DFT results

Formula & Space group & System & Functional & Remark & Result \\
\hline
hexagonal La2O3 & P-3m1 & Al on La's site next to Zr on La's site, charge 0, spin 1/2, about Cs symmetry, nucleus: O with 1 Al at 1.84 Å, 1 Zr at 2.20 Å and 2 La at 2.49 Å, 2.2 Å from the atom with the most spin & r²SCAN on HSE06 geometries & this charge is never the stable one & quadrupole coupling eQVzz/h of ¹⁷O -0.95 MHz; net spin on the atom (in its Voronoi cell) 0.019 electrons \\
HZO & Pc, no. 7 & Ta(Hf), polar orthorhombic phase, Hf and Zr in alternate (001) planes, charge -2, spin 1/2, about C1 symmetry, nucleus: O with 2 Zr at 2.03 to 2.12 Å and 1 Ta at 2.06 Å, 2.06 Å from the atom with the most spin & r²SCAN on HSE06 geometries & this charge is never the stable one & quadrupole coupling eQVzz/h of ¹⁷O 2.30 MHz; net spin on the atom (in its Voronoi cell) 0.050 electrons \\
quartz (silica) & P3221, no. 154 & (Al(Si)–K(i)) defect complex, charge +1, spin 1/2, about C1 symmetry, nucleus: O with 2 Si at 1.61 to 1.63 Å, 4.84 Å from the atom with the most spin & r²SCAN on HSE06 geometries & HSE06, which gave the structure, may spread the hole too far & quadrupole coupling eQVzz/h of ¹⁷O -5.09 MHz; net spin on the atom (in its Voronoi cell) 0.023 electrons \\
monoclinic zirconia & P21/c, no. 14 & Y(Zr), charge 0, spin 1/2, about C1 symmetry, nucleus: O with 3 Zr at 2.05 to 2.16 Å, 2.7 Å from the atom with the most spin & r²SCAN on HSE06 geometries & a lower, rearranged state exists & quadrupole coupling eQVzz/h of ¹⁷O -0.65 MHz; net spin on the atom (in its Voronoi cell) 0.043 electrons \\
tetragonal strontium titanate & I4/mcm, no. 140 & Os(Ti), charge +1, spin 3/2, about C1 symmetry, nucleus: O with 1 Os at 1.95 Å, 1 Ti at 1.98 Å and 2 Sr at 2.70 Å, 1.95 Å from the atom with the most spin, mean of 2 alike & r²SCAN on HSE06 geometries & some of the distortion may be the host's own & quadrupole coupling eQVzz/h of ¹⁷O -3.71 MHz; net spin on the atom (in its Voronoi cell) 0.132 electrons \\
α-alumina & - & S(O), charge +1, spin 1/2, about C2 symmetry, nucleus: O with 4 Al at 1.83 to 1.98 Å, 2.91 Å from the atom with the most spin, mean of 2 alike & PBEsol on HSE06 geometries & this charge is never the stable one; the sign means little, as η is near 1 & quadrupole coupling eQVzz/h of ¹⁷O 2.29 MHz \\
monoclinic hafnium oxide & P21/c, no. 14 & (Nb(Hf)–Y(Hf)) defect complex, charge +1, spin 1/2, about C1 symmetry, nucleus: O with 2 Hf at 2.14 to 2.16 Å and 1 Y at 2.37 Å, with the most spin & r²SCAN on HSE06 geometries & - & quadrupole coupling eQVzz/h of ¹⁷O -11.5 MHz; net spin on the atom (in its Voronoi cell) 0.650 electrons \\
HfSiO4 & I41/amd & N on O's site next to Si on Hf's site, charge -2, spin 1/2, about C1 symmetry, nucleus: O with 1 Si at 1.60 Å and 1 Hf at 2.01 Å, 2.55 Å from the atom with the most spin & r²SCAN on HSE06 geometries & - & quadrupole coupling eQVzz/h of ¹⁷O -3.31 MHz; net spin on the atom (in its Voronoi cell) 0.026 electrons \\
rutile titanium dioxide & P42/mnm, no. 136 & (Ga(Ti)–V(O)) defect complex, charge 0, spin 1/2, about C1 symmetry, nucleus: O with 3 Ti at 1.84 to 2.02 Å, 2.02 Å from the atom with the most spin & r²SCAN on HSE06 geometries & the defect's images may have set the spin's place & quadrupole coupling eQVzz/h of ¹⁷O -1.25 MHz; net spin on the atom (in its Voronoi cell) 0.011 electrons \\
cubic indium oxide & - & (Al(In)–Mo(In)) defect complex, charge +1, spin 1, on the In site with 6 O at a mean 2.18 Å and the In site with 6 O at a mean 2.19 Å, about C1 symmetry, nucleus: O with 1 Mo at 2.01 Å, 1 Al at 2.15 Å and 2 In at 2.25 to 2.28 Å, 2.01 Å from the atom with the most spin & HSE06 & the sign means little, as η is near 1 & quadrupole coupling eQVzz/h of ¹⁷O -2.65 MHz; field-gradient asymmetry η 0.90 \\
magnesium oxide & Fm-3m, no. 225 & (Ga(Mg)–Li(Mg)) defect complex, charge +1, spin 1/2, about Cs symmetry, nucleus: O with 5 Mg at 2.06 to 2.10 Å and 1 Li at 2.10 Å, 2.98 Å from the atom with the most spin, mean of 2 alike & r²SCAN on HSE06 geometries & HSE06, which gave the structure, may spread the hole too far & quadrupole coupling eQVzz/h of ¹⁷O -1.17 MHz; net spin on the atom (in its Voronoi cell) 0.065 electrons \\
wurtzite zinc oxide & - & (Ag(Zn)–N(O)) defect complex, charge +3, spin 1/2, about Cs symmetry, nucleus: O with 1 N at 1.23 Å, 1.23 Å from the atom with the most spin & r²SCAN on HSE06 geometries & - & quadrupole coupling eQVzz/h of ¹⁷O -6.64 MHz; net spin on the atom (in its Voronoi cell) 0.304 electrons \\
ZrSiO4 & I41/amd & Y on Zr's site next to Y on Zr's site, charge -1, spin 1/2, about Cs symmetry, nucleus: O with 1 Si at 1.60 Å and 2 Zr at 2.15 to 2.30 Å, 2.65 Å from the atom with the most spin, mean of 2 alike & HSE06 & the sign means little, as η is near 1 & quadrupole coupling eQVzz/h of ¹⁷O 2.41 MHz; field-gradient asymmetry η 1 \\
rutile tin dioxide & P42/mnm, no. 136 & Pd(Sn), charge -1, spin 1/2, about C2h symmetry, nucleus: O with 1 Pd at 2.03 Å and 2 Sn at 2.05 Å, 2.03 Å from the atom with the most spin, mean of 2 alike & r²SCAN on HSE06 geometries & - & quadrupole coupling eQVzz/h of ¹⁷O 7.94 MHz; net spin on the atom (in its Voronoi cell) 0.009 electrons \\
beta-gallium oxide & - & Mo(Ga), charge +2, spin 1/2, on the Ga site with 6 O at a mean 2.00 Å, about Cs symmetry, nucleus: O with 2 Ga at 1.89 to 2.07 Å and 1 Mo at 1.91 Å, 1.91 Å from the atom with the most spin, mean of 2 alike & r²SCAN on HSE06 geometries & - & quadrupole coupling eQVzz/h of ¹⁷O -1.95 MHz; net spin on the atom (in its Voronoi cell) 0.043 electrons \\